{"formula": "SSc2", "sg": "I4/mmm, #139", "xc": "PBEsol", "cell volume per atom [Å3/atom]": 16.9}
{"formula": "gamma AlTi", "xc": "r2SCAN", "mean density of states in a window of roughly ±0.2 eV centred on E_F [states/eV per atom]": 0.806, "average Fermi velocity [10⁵ m/s]": 4.044}
{"formula": "AsMg2Na2Sb", "sg": "P4mm, #99", "xc": "DD-r2SCANH", "calculated direct gap E_g,dir [eV]": 1.750}
{"formula": "Al3As4In3Sb2", "sg": "P3m1, #156", "case": "biaxially strained by -2% in the (11-20) plane", "xc": "r2SCAN", "calculated energy band gap [eV]": 0.59}
{"formula": "ZnY2ScN", "sg": "P4/mmm", "xc": "PBEsol", "cell volume per atom [Å3/atom]": 19.5}
{"formula": "MgSe2Zn", "sg": "R3m, #160", "xc": "SOGGA11-X", "calculated energy band gap [eV]": 4.57}
{"formula": "matlockite-type BaFI", "xc": "r2SCAN", "ΔE_f [eV per atom]": -3.29}
{"formula": "GaZr3", "sg": "Pm-3m, #221", "xc": "HSE06", "mean density of states in a window of roughly ±0.2 eV centred on E_F [states/eV per atom]": 0.523, "average Fermi velocity [10⁵ m/s]": 4.523}